Simulation summary

compound	symmetry	theory	result
YAg5	F-43m	r2SCAN	ΔEf -0.15 eV/atom
Li7VAs4	C2/c, monoclinic	r2SCAN	average net Bader charge per Li atom 0.86 e; average net Bader charge per V atom 1.24 e; average net Bader charge per As atom -1.82 e
Rh3IrPt4	C2/m	HSE06	computed E_gap 0.00 eV
Li2Sc2PdPtAl2	P-4m2, tetragonal	r2SCAN	ΔEf -0.81 eV/atom
Tl2PbHgBr6	R3, rhombohedral	r2SCAN+rVV10	average Bader volume of Tl 35.4 Å3; average Bader volume of Pb 24.7 Å3; average Bader volume of Hg 21.1 Å3; average Bader volume of Br 38.4 Å3
Co5Cr3O16	Cm	r2SCAN+U	maximum ρλ over the transport axes 513 ×10⁻¹⁶ Ω m²; spin polarisation of the current 100 %
Sc6NiRu	I4/mmm	r2SCAN	maximum ρλ over the transport axes 29.9 ×10⁻¹⁶ Ω m²; spin polarisation of the current 72 %
Ag3Sn4Se8	C2/m, monoclinic	r2SCAN+rVV10	computed Eg^SOC 0.00 eV